Calculated properties

r²SCAN predicts that ZnCo2Se4 in Fd-3m has a me* of 0.81 m₀.
r²SCAN+rVV10 gives BaAg2RuCl8 (barium silver ruthenium chloride) in P-1 a me* of 4.40 m₀.
r²SCAN+U+rVV10 predicts that Cs2HgWCl6 (cesium mercury tungsten chloride) in R-3m has a me* of 40.00 m₀.
r²SCAN+rVV10 predicts that HIRb2S in P21/m has a me* of 0.37 m₀.
r²SCAN+rVV10 gives Cs3Sr2PbBr9 (cesium strontium lead bromide) in P-3m1 a me* of 0.68 m₀.
r²SCAN+rVV10 predicts that C16H12N2O6Zn in P-1 has a me* of 3.90 m₀.
r²SCAN predicts that KCm(NH2)4 in C2/c has a me* of 0.47 m₀.
r²SCAN gives molybdomenite (O3PbSe) a me* of 0.54 m₀.
r²SCAN+U predicts that Na6TiCl8 (sodium titanium chloride) in R-3m has a me* of 13.00 m₀.
r²SCAN+U gives Mn3Fe2W(PO4)6 in P1 a me* of 12.00 m₀.
r²SCAN gives Er(SeO3)Cl in Pnma a me* of 3.80 m₀.
r²SCAN+rVV10 gives AsNaS3Zn in P21/m a me* of 0.43 m₀.
r²SCAN+rVV10 gives C11H9Cl2NO5 in P-1 a me* of 36.00 m₀.
r²SCAN+rVV10 predicts that AgCl4H2 in P-1 has a me* of 7.10 m₀.
r²SCAN+rVV10 predicts that CsRbAuBr in R3m has a me* of 0.43 m₀.
r²SCAN+U+rVV10 predicts that RbMnI3 in P-1 has a me* of 20.00 m₀.